First-principles data

Calculations on Ag substituting for Cu (next to 10 Cu and 2 Ir) in IrCu7 (Fm-3m) (1 in 28) with HSE12s yield a near-Fermi-level density of states (DOS, window half-width ≈ 0.4 eV) of 0.291 states/eV per atom. With vdW-DF3-opt2, we obtain for Al3B3N3SbP2 (P31m) a mean atomic volume of 12.4 A^3/atom. Calculations on the Na₅HCl₄ (100) surface (I4/mmm) (film thickness 7.8 Å) with PBEsol+D3(BJ) yield a computed energy band gap of 3.33 eV. Calculations on Pt2GeSi (Pmc21) with PBEsol yield a lowest zone-centre optic mode frequency (negative when imaginary) of 17.56 cm-1.